DFT results

crystal & system & method & remark & result \\
\hline
Ru(0001), with a full layer of H in fcc hollows & recoil ejection of RuH from the surface, collective kick of the RuH unit (shared ligands in) along the surface normal, outward, 9 Ru–Ru, 2 Ru–H and 2 H–Ru bonds to the surface, Ru at −1.04 Å relative to the highest atom, 1.01 nm² cell, 0 K, one 8.631 eV trajectory & r²SCAN molecular dynamics & - & outgoing angle θ$_{out}$ measured from the normal as the Ru gets clear of the surface 2 deg; parallel kinetic energy E$_∥$ of Ru on clearing the surface 0.00 eV; total kinetic energy of the slab atoms at the moment the Ru comes clear 0.17 eV; largest slab-atom displacement at the moment the ejected Ru comes clear 0.26 Å \\
initially clean asymmetric-dimer Ge(100)-p(2×2) with O added to a coverage of 3.1 × 10¹⁴ atoms/cm² & recoil ejection of Ge from the surface, kick along the outward normal to the Ge atom, which has 1 Ge-Ge and 3 Ge-O bonds to the surface and is outermost, 1.28 nm² cell at 0 K, one trajectory after a recoil of 4.322 eV & r²SCAN molecular dynamics & may be off, as the trajectory didn't conserve energy well & polar angle of the GeO flight direction upon escape from the surface 56 deg; in-plane translational energy of GeO on leaving the surface 0.41 eV; internal (rotational + vibrational) kinetic energy of the ejected GeO as it comes clear 0.02 eV; total kinetic energy of the slab atoms at the moment the GeO comes clear 0.42 eV; maximum displacement magnitude among slab atoms when the GeO has just cleared the surface 0.38 Å \\
hydroxylated α-cristobalite SiO$_2$(101) (4.9 OH/nm², as single silanols) with 3.7 HCl/nm² added & recoil ejection of H from the surface, kick along the outward normal to the H atom and not to its ligands, which has 1 H-Cl bond to the surface or its ligands and lies 0.40 Å below the highest atom, 1.63 nm² cell at 0 K, one trajectory after a recoil of 6.118 eV & r²SCAN molecular dynamics & - & outgoing angle θ$_{out}$ measured from the normal as the H gets clear of the surface 71 deg; parallel kinetic energy E$_∥$ of H on clearing the surface 1.41 eV; total kinetic energy of the slab atoms at the moment the H comes clear 0.20 eV; largest slab-atom displacement at the moment the ejected H comes clear 0.14 Å \\
amorphous HfO$_2$ slab, bare before O was replaced by 2 Cl at 5.0 per nm² & recoil ejection of HfCl3 from the surface, HfCl$_3$ given 2.429 eV along the outward surface normal as one unit, bound to the surface by 1 Hf-O and 2 Hf-Cl bonds, Hf 1.94 Å beneath the top atom, 1.19 nm² cell, T = 0 K, one MD run & r²SCAN molecular dynamics & may be off, as the trajectory didn't conserve energy well; a learned potential made the glass & polar angle of the HfCl$_4$ flight direction upon escape from the surface 47 deg; in-plane translational energy of HfCl$_4$ on leaving the surface 0.20 eV; internal (rotational + vibrational) kinetic energy of the ejected HfCl$_4$ as it comes clear 0.15 eV; total kinetic energy of the slab atoms at the moment the HfCl$_4$ comes clear 0.30 eV; maximum displacement magnitude among slab atoms when the HfCl$_4$ has just cleared the surface 0.65 Å \\
initially bare TiN(100), then modified (N replaced by 3 Cl: 5.6 per nm²) & recoil ejection of TiCl3 from the surface, kick along the outward normal to the group TiCl3 as a whole, which has 2 Ti-Cl bonds to the surface and whose Ti lies 1.39 Å below the highest atom, 0.71 nm² cell at 0 K, one trajectory after a recoil of 0.7788 eV & r²SCAN molecular dynamics & may be off, as the trajectory didn't conserve energy well & polar angle of the TiCl$_4$ flight direction upon escape from the surface 15 deg; in-plane translational energy of TiCl$_4$ on leaving the surface 0.01 eV; internal (rotational + vibrational) kinetic energy of the ejected TiCl$_4$ as it comes clear 0.20 eV; total kinetic energy of the slab atoms at the moment the TiCl$_4$ comes clear 0.11 eV; maximum displacement magnitude among slab atoms when the TiCl$_4$ has just cleared the surface 0.18 Å \\
initially bare amorphous InGaZnO$_4$, then with 3.4 HF per nm² added & recoil ejection of InF from the surface, COM kick to InF along the outward normal, E$_{recoil}$ = 13.99 eV, 4 In-O bonds to slab, group's In at depth 1.92 Å from topmost atom, A$_{cell}$ = 1.16 nm², T = 0 K, one run & r²SCAN molecular dynamics & a learned potential made the glass & polar angle of the InF(OH) flight direction upon escape from the surface 5 deg; in-plane translational energy of InF(OH) on leaving the surface 0.01 eV; internal (rotational + vibrational) kinetic energy of the ejected InF(OH) as it comes clear 0.66 eV; total kinetic energy of the slab atoms at the moment the InF(OH) comes clear 2.05 eV; maximum displacement magnitude among slab atoms when the InF(OH) has just cleared the surface 3.16 Å \\
clean Al(110) surface after addition of 4.4 Br/nm² & recoil ejection of Br from the surface, single trajectory, topmost Br bonded to 1 surface Al atom and given 3.873 eV of kinetic energy along the outward normal, 0.90 nm² supercell, T = 0 K & r²SCAN molecular dynamics & - & polar angle of the BrAl flight direction upon escape from the surface 5 deg; in-plane translational energy of BrAl on leaving the surface 0.00 eV; internal (rotational + vibrational) kinetic energy of the ejected BrAl as it comes clear 0.91 eV; total kinetic energy of the slab atoms at the moment the BrAl comes clear 0.22 eV; maximum displacement magnitude among slab atoms when the BrAl has just cleared the surface 0.20 Å \\